Computed values

a tetragonal AgAlSe$_2$(101)/hexagonal MoSe$_2$(0001) stack was studied in r²SCAN+rVV10, where its work of separation equals 0.272 J/m², its shortest distance across equals 2.98 Å and its interface dipole equals 0.186 eV. an orthorhombic Y$_3$TaO$_7$(100)/cubic SrZrO$_3$(110) stack was studied in r²SCAN+rVV10 with HSE06 band edges, where its valence offset (film less substrate) equals 0.209 eV and its conduction offset (film less substrate) equals 0.426 eV. Within r²SCAN+rVV10, a Cu(111)/WO$_3$(010) (monoclinic tungsten trioxide type) stack (remark: this method failed a lab check: a work of adhesion's change between two substrates) is found to have a work of separation of 0.780 J/m², a work of adhesion (at most twice the metal's surface energy) of 0.777 J/m² and a contact angle of 126 degrees. Within r²SCAN+rVV10, Pnma SrCaSi(100) on R-3c Al2O3(01-12), fit 2 is found to have a work of separation of 1.06 J/m², a shortest distance across of 2.33 Å and an interface dipole of -1.05 eV. a rhombohedral CdCl$_2$(0001)/rhombohedral InSe(0001) stack was studied in r²SCAN+rVV10 with HSE06 band edges, where its valence offset (film less substrate) equals -3.05 eV and its conduction offset (film less substrate) equals 0.691 eV. Within r²SCAN+rVV10, a tetragonal CuAlSe$_2$(110)/tetragonal CuAlS$_2$(101) stack is found to have a work of separation of 0.379 J/m², a shortest distance across of 2.27 Å and an interface dipole of -0.549 eV. Within r²SCAN+rVV10, P6/mmm LaCu2(10-10) on I41/amd Mo2N(100) is found to have a work of separation of 3.50 J/m², a shortest distance across of 1.92 Å and a contact potential of 0.0720 eV. Within r²SCAN+rVV10 with HSE06 band edges, a rhombohedral GeSb$_2$Te$_4$(0001)/tetragonal YVO$_4$(100) stack is found to have a valence offset (film less substrate) of 3.92 eV and a conduction offset (film less substrate) of -0.302 eV. Within r²SCAN+rVV10, a cubic YRh$_2$(110)/rhombohedral Ga$_7$Te$_{10}$(01$\bar{1}$2) stack (remark: this method failed a lab check: work of separation) is found to have a work of separation of 2.32 J/m². Within r²SCAN+rVV10, the 2D heterostructure BiClTe/WSi$_2$N$_4$ is found to have a binding energy of 14.7 meV/Å², a spacing of 3.53 Å and an interface dipole of 0.128 eV. Within r²SCAN+rVV10, a hexagonal Re(0001)/tetragonal GeO$_2$(100) stack, lattice match 3 is found to have a shortest distance across of 1.98 Å and an interface dipole of -0.742 eV. Mg(OH)2 on GaS was studied in HSE06 with r²SCAN's spin-orbit shift, where its computed lower sheet's gap equals 3.30 eV and its computed upper sheet's gap equals 4.69 eV. an orthorhombic Hf$_3$AlN(001)/cubic C(111) stack was studied in r²SCAN+rVV10, where its shortest distance across equals 1.99 Å. Within r²SCAN+rVV10, a tetragonal Bi$_2$O$_2$Te(103)/cubic GaAs(110) stack is found to have a work of separation of 0.657 J/m², a shortest distance across of 1.93 Å and an interface dipole of -0.448 eV. Within r²SCAN+rVV10, a tetragonal CuAl$_2$(211)/hexagonal InGaO$_3$(0001) stack is found to have a shortest distance across of 1.77 Å and an interface dipole of -0.130 eV. Within r²SCAN+rVV10, an orthorhombic Ni$_2$Si(001)/tetragonal TaO$_2$(100) stack is found to have a work of separation of 1.95 J/m², a shortest distance across of 1.87 Å and a contact potential of -0.0161 eV.